Calculated properties

Q: What does r2SCAN give for the (10-10) surface of Ba3Au2 [R-3] (ending in Ba2Au over Au)?
A: The surface energy is 0.44 J/m².

Task: estimate the r²SCAN+rVV10 result for the (20-1) surface of AgCuZrTe3 [C2/m] (ending in Te over Te and Zr).
Answer: surface energy 0.29 J/m²

Task: estimate the r²SCAN+rVV10 result for the (010) surface of HgCd2S3 [#9] (top layer HgCdS2, then Cd2S2).
Answer: surface energy 0.48 J/m²

Task: estimate the r2SCAN result for the (10-10) surface of Zr10Si7 [P-31m] (ending in 2 Si over 2 Zr).
Answer: surface energy 1.89 J/m²

Q: What does r²SCAN+U give for the (111) surface of V2O3 [#45] (top layer 3 O, then 2 O)?
A: The surface energy is 1.15 J/m².

Q: What does r2SCAN give for the (001) surface of Pt5ZnAs [#123] (top layer a half-occupied layer of As, then 2 Pt)?
A: The surface energy is 1.16 J/m².

Task: estimate the r²SCAN+U result for the (011) surface of Co2(TeO3)F2 [Pnma] (ending in O over Te).
Answer: surface energy 0.50 J/m²

Task: estimate the r2SCAN result for the (10-10) surface of Zr5AgSb3 [#193] (top layer Sb, then Zr).
Answer: surface energy 1.23 J/m²

Task: estimate the r²SCAN+rVV10 result for the (10-14) surface of ordered Ba0.8Ca0.2S [#166] (top layer a half-occupied layer of CaS, then Ba).
Answer: surface energy 0.77 J/m²

Task: estimate the r2SCAN result for the (110) surface of Sr5Pd2In [#140] (top layer a half-occupied layer of Sr4Pd2, then Pd).
Answer: surface energy 0.64 J/m²

Task: estimate the r²SCAN+rVV10 result for the (100) surface of HgIn2Te2 [P21/m] (ending in Te over In, Te and HgIn).
Answer: surface energy 0.34 J/m²

Q: What does r²SCAN+rVV10 give for the (010) surface of MoO3 [#63] (top layer O, then Mo)?
A: The surface energy is 0.20 J/m².

Q: What does r2SCAN give for the (10-12) surface of BaCaZn2Ge2 [P-3m1] (ending in Ge over Zn)?
A: The surface energy is 0.83 J/m².

Task: estimate the r2SCAN result for the (10-12) surface of SrMg5P4 [#164] (top layer Mg, then Mg and P).
Answer: surface energy 0.62 J/m²

Q: What does r2SCAN give for the (210) surface of LaInF6 [#225] (top layer F, then F, F, LaInF2 and F)?
A: The surface energy is 0.68 J/m².

Q: What does r2SCAN give for the (0001) surface of LaTaGe3 [#194] (top layer a half-occupied layer of Ta, then LaGe3)?
A: The surface energy is 1.40 J/m².